{"compound": "the reaction Ni(CH2CHCH2)Cp(g) + 4 SiH2I2(g) → NiSi2(s) + CpH(g) + 2 SiI4(g) + 3/2 C2H2(g) + 9/2 H2(g)", "method": "ωB97M-V with measured sublimation enthalpies and rev-vdW-DF2's formation energy of the solid", "remark": "this method missed its lab check", "reaction enthalpy at 298 K [eV]": 0.73}
{"compound": "reaction Rh(MeCp)(chd)(g) + 12 HCOOH(g) → Rh(s) + 24 CO(g) + 39/2 H2(g)", "system": "chd: 1,3-cyclohexadiene", "method": "ωB97M-V with measured sublimation enthalpies", "remark": "this method missed its lab check", "reaction enthalpy at 298 K [eV]": 18.25}
{"compound": "reaction MoCp2Cl2(g) + 10/3 O3(g) → Mo(s) + Cl2(g) + 10 CO(g) + 5 H2(g)", "method": "CCSD(T) with measured sublimation enthalpies", "reaction enthalpy at 298 K [eV]": -16.89}
{"compound": "W(s) formation from W(CO)₆(g) and 6 HCOOH(g) with 6 CO₂(g), 6 CO(g) and 6 H₂(g) as by-products", "method": "ωB97M-V with measured sublimation enthalpies", "remark": "this method missed its lab check", "reaction enthalpy at 298 K [eV]": 1.80}
{"compound": "the reaction Ni(EtCp)2(g) + 5 chd(g) → Ni(s) + 2 EtCpH(g) + 5 C6H6(g) + 4 H2(g)", "system": "EtCpH: 1-ethylcyclopentadiene, chd: 1,3-cyclohexadiene", "method": "ωB97M-V with measured sublimation enthalpies", "remark": "this method missed its lab check", "reaction enthalpy at 298 K [eV]": -1.97}
{"compound": "reaction Ru(EtCp)(dmpd)(g) + 13/3 HCHO(g) → Ru(s) + 7 C2H2(g) + 13/3 CO(g) + 22/3 H2(g)", "system": "dmpd: 2,4-dimethylpentadienyl", "method": "CCSD(T) with measured sublimation enthalpies", "reaction enthalpy at 298 K [eV]": 15.33}
{"compound": "the reaction Ir(hfac)(CO)2(g) + 4 H2O(g) → Ir(s) + CF3CHO(g) + 2 CO2(g) + 3 CO(g) + 5/2 H2(g) + 3 HF(g)", "system": "hfac: hexafluoroacetylacetonate", "method": "ωB97M-V with measured sublimation enthalpies", "remark": "this method missed its lab check", "reaction enthalpy at 298 K [eV]": 1.60}
{"compound": "reaction Pt(acac)2(g) + Si2H6(g) → Pt(s) + 2 SiH3OC(CH3)(CHC(CH3)(O))(g)", "system": "acac: acetylacetonate", "method": "ωB97M-V with measured sublimation enthalpies", "remark": "this method missed its lab check", "reaction enthalpy at 298 K [eV]": -2.80}
{"compound": "the reaction Co(tmeda)Cl2(g) + CH3CH2OH(g) → Co(s) + tmeda(g) + CH3CHO(g) + 2 HCl(g)", "system": "tmeda: tetramethylethylenediamine", "method": "ωB97M-V with measured sublimation enthalpies", "remark": "this method missed its lab check", "reaction enthalpy at 298 K [eV]": 2.07}